When Nb12CuPb3 [Fm-3, #202] is calculated with r²SCAN+SOC, the DOS near EF (about ±0.4 eV) is 1.206 states/eV per atom.

When a neutral missing S atom (site 6 of 6) in a sheet of TaSn3S6Se2 (36-site supercell) is calculated with HSEsol, the DOS near EF (about ±0.4 eV) is 0.152 states/eV per atom.